Computed values

Within PBE0, Mg3Pb5S7Se [No. 160] is found to have a computed Eg of 1.01 eV.